Calculated properties

- In3AlAs2Sb2 (space group P3m1): LDA (remark: without LO-TO splitting) highest phonon wavenumber at q = 0 (without LO–TO splitting) 334 cm-1
- BeZnS2 (space group P-4m2): PBEsol Debye temperature ΘD from the average sound velocity 476.4 K
- CaMg2Ag2 (space group I4/mmm): HSE06 enthalpy of formation -0.19 eV/atom
- CaRuO4 (space group I41/a), (001) plane strained biaxially by +0.5%: r2SCAN computed Eg (direct) 0.886 eV